DFT results

Formula	Space group	Case	Theory	Mean radial shift ⟨Δr⟩ of the defect's first neighbours (negative if inward) [angstrom]	max. displacement of host atoms [angstrom]
monoclinic Pt4SSe4Te3	Cm, #8	neutral selenium vacancy defect (site 4 of 4), calculated in a cell of 24 atoms	r2SCAN+rVV10	0.051	0.188